1. InGaSb2 in P3m1, (11-20) face, t_film = 6.7 Å: RPBE electron affinity (EA) 4.25 eV
2. V4Co3Ni5Sn4 in P-43m: SCAN density of states within about 0.4 eV of the Fermi energy 0.814 states/eV per atom, spin polarization ratio near the Fermi energy 45.77 %, maximum spin magnetic moment on a single atom 1.688 μB